1. BiVS4 (P-6m2), uniaxial [11-20] strain of +1.6%: PBE+D3(BJ) atomic volume 20 Å3/atom
2. PdNiAu2Sn4 (P-3m1): PBE calculated Eg 0.0 eV
3. GaBi (gallium bismuthide) (R-3m): PBE E_f 0.1 eV/atom
4. BP (Fmm2): PBEsol (remark: doubtful: it includes the strain energy of another functional's geometry) relative energy E_rel (reference: P63/mmc structure) 7.61 meV/atom
5. NbW2CN2 (P3m1): r2SCAN atomic volume 11 Å3/atom
6. MnCoGeSi (P21): MACE-MPA-0 (machine-learned potential) G_VRH 97.55 GPa, Hill Young's modulus EH 241.0 GPa, Hill-averaged Poisson ratio 0.235, longitudinal sound speed in the polycrystalline material 6.135 km s⁻¹, polycrystalline transverse sound velocity 3.610 km s⁻¹, elastic-constant Debye temperature TD 521.7 K
7. orthorhombic perovskite barium metaplumbate, uniaxial [100] strain of +1%: r2SCAN d_max from Pb to its first coordination shell 2.184 angstrom, average transverse strain -0.240 %
8. wurtzite CuCl (P63mc), -1% biaxial strain in the (0001) plane: PBE cell parameter a 3.792 angstrom, lattice parameter c 6.408 angstrom, D_calc 4.120 g/cm3, mean nearest-neighbour (NN) spacing 2.325 angstrom, smallest first-neighbour distance of copper 2.325 angstrom, d_max from Cu to its first coordination shell 2.359 angstrom; vs observed: unstrained CuCl (P63mc): a = 3.91, c = 6.42 Å (high-temperature form, above 412 C); unstrained CuCl (cubic, F-43m): density 4.14 g/cm³ (298 K)
9. ordered Mg0.5Zn0.5Al2O4 (F-43m): rigid-ion Morse (force field) (remark: without LO-TO splitting) highest phonon wavenumber at q = 0 (without LO–TO splitting) 951 cm⁻¹
10. Cs5SrCaP3 (I-4m2): PET-OMat-S+D3(BJ) (machine-learned potential) (remark: without LO-TO splitting) highest phonon wavenumber at q = 0 (without LO–TO splitting) 212 cm⁻¹
11. W2S3Te (P3m1): GW (G0W0 from PBE) calculated minimum direct band gap 1.560 eV
12. CoTi2 (Fm-3m): PBEsol E_f 0.0 eV/atom
13. ScMn5Fe2O12 (C2/m): r2SCAN net magnetic moment μ 1.5 Bohr magnetons per atom
14. ordered Sn0.5Ge0.5S2 (Cmmm): PBE atomic volume 22 Å3/atom
15. Ti4Al2CN (P-3m1), -2.4% biaxial strain parallel to (10-10): PBEsol mean density of states in a window of roughly ±0.2 eV centred on EF 0.436 states/eV per atom, strain energy per atom 17.62 meV/atom, average in-plane normal stress (+ tensile, − compressive) -9.110 GPa
16. B1 barium selenide: PBEsol E_f -2.1 eV/atom; vs observed: formation enthalpy -89 kcal/mol (298.15 K)